Calculated properties

Task: estimate the r²SCAN result for tetragonal MgPt₈ (space group I4/mmm, #139).
Answer: B0 243 GPa

Task: estimate the r²SCAN result for tetragonal Ca₂Pt₇InP₃ (space group I-4m2, #119).
Answer: Fermi-level density of states g(EF) in the presence of SOC 0.30 per eV per atom

Q: What does r2SCAN+rVV10 give for monoclinic Sb₂Se (space group P2₁/m, #11)?
A: The distance between the nearest antimony and selenium atoms is 2.66 Å and the Sb–Sb nearest-neighbor distance is 2.82 Å.

Q: What does r²SCAN give for orthorhombic TiRhIrCu (space group Pmmm, #47)?
A: The Fermi-level DOS projected onto Ti 3d orbitals (per eV per Ti atom) is 0.33, the Fermi-level DOS projected onto Rh 4d orbitals (per eV per Rh atom) is 1.05, the Fermi-level DOS projected onto Ir 5d orbitals (per eV per Ir atom) is 1.09 and the Fermi-level DOS projected onto Cu 3d orbitals (per eV per Cu atom) is 0.45.

Task: estimate the r²SCAN result for cubic SrScAu₂ (space group Fm-3m, #225).
Answer: bare plasma frequency ωpl 5.77 eV, rms Fermi velocity ⟨v_F²⟩^(1/2) 6.03 ×10⁵ m/s and product of electrical resistivity ρ and carrier mean free path λ 9.47 ×10⁻¹⁶ Ω m²

Task: estimate the r²SCAN result for monoclinic Y₂AuZn₂ (space group C2/m, #12).
Answer: N(EF) 0.79 per eV per atom

Q: What does r2SCAN+rVV10 give for monoclinic TeSe₂ (space group P2, #3)?
A: The volume is 29.2 A^3/atom.

Q: What does r²SCAN give for orthorhombic YMgAg (space group Pnma, #62)?
A: The ε′(633 nm) is -13 and the ε″(633 nm) is 12.

Task: estimate the r²SCAN result for orthorhombic Sc₂HfNi₄Si₄ (space group Immm, #71).
Answer: CIELAB lightness L* 76, a* (CIELAB colour) -3, b* 5 and chroma C* 5

Q: What does r2SCAN+rVV10 shifted to the HSE06 gap give for KPbPS4 (space group Pnma)?
A: The direct absorption onset at α = 1 μm⁻¹ is 3.43 eV, the calculated E_onset − Eg is 0.19 eV, the direct absorption onset at α = 10 μm⁻¹ is 3.83 eV, the optical absorption coefficient for vertical transitions at a wavelength of 589 nm is 0.00 per μm and the photovoltaic efficiency limit of a 0.5 μm film from direct optical transitions is 1.6 %.

Q: What does r²SCAN give for tetragonal La₂Pt₄AgGa₃ (space group P-4m2, #115)?
A: The La 5d orbital occupancy per atom is 2.0, the band center ε_5d − EF of occupied La states is -3.01 eV, the La 4f orbital occupancy per atom is 0.2, the band center ε_4f − EF of occupied La states is -2.27 eV, the Pt 5d orbital occupancy per atom is 9.0 and the band center ε_5d − EF of occupied Pt states is -3.60 eV.

Task: estimate the r2SCAN+rVV10 shifted to the HSE06 gap result for monoclinic C₁₀H₁₈O₄S₂ (space group P2₁/c, #14).
Answer: index of refraction at 589 nm for light polarized 10° from the c-axis 1.61, refractive index along the b axis at 589 nm 1.65 and RI at 589 nm (vibration direction 38° from a) 1.72